{"formula": "tetragonal Ga₃Al₂As₃Sb₂", "sg": "I-4m2", "xc": "DFT (PBE)", "lowest zone-centre optic mode frequency (negative when imaginary) [1/cm]": 50.82}
{"formula": "monoclinic Ti₅Te₂Se₂", "sg": "C2/m", "xc": "DFT (PBEsol)", "lowest zone-centre optic mode frequency (negative when imaginary) [1/cm]": 94.93}
{"formula": "InAlAsBi", "sg": "R3m", "xc": "PET-OMAD-S (machine-learned potential)", "lowest zone-centre optic mode frequency (negative when imaginary) [1/cm]": 35.61}
{"formula": "monoclinic Hf₅TiC₆", "sg": "C2/m", "xc": "PET-MAD-S 1.6 (machine-learned potential)", "lowest zone-centre optic mode frequency (negative when imaginary) [1/cm]": 108.5}
{"formula": "InGaAlAs3", "sg": "P3m1", "xc": "MACE-MPA-0+D3(BJ) (machine-learned potential)", "lowest zone-centre optic mode frequency (negative when imaginary) [1/cm]": 44.53}
{"formula": "rhombohedral SnZnSe₂", "sg": "R3m", "xc": "PBEsol+D3", "lowest zone-centre optic mode frequency (negative when imaginary) [1/cm]": 35.92}
{"formula": "orthorhombic Ge₂NBr", "sg": "Pmn2₁", "xc": "rVV10", "lowest zone-centre optic mode frequency (negative when imaginary) [1/cm]": 61.53}
{"formula": "monoclinic In₃NPAs", "sg": "Cm", "xc": "DFT (PBE)", "lowest zone-centre optic mode frequency (negative when imaginary) [1/cm]": 57.02}
{"formula": "tetragonal HfWTe₈", "sg": "P422", "xc": "DFT (PBE)", "lowest zone-centre optic mode frequency (negative when imaginary) [1/cm]": 48.84}
{"formula": "Zn2SiO4", "sg": "Pbam", "xc": "SevenNet-0 (machine-learned potential)", "lowest zone-centre optic mode frequency (negative when imaginary) [1/cm]": 47.64}
{"formula": "AgCuAu2Sn2", "sg": "Immm", "xc": "PET-OMat-S (machine-learned potential)", "lowest zone-centre optic mode frequency (negative when imaginary) [1/cm]": 42.76}
{"formula": "hexagonal RbLi₄La", "sg": "P6/mmm", "xc": "DFT (PBEsol)", "lowest zone-centre optic mode frequency (negative when imaginary) [1/cm]": -49.71}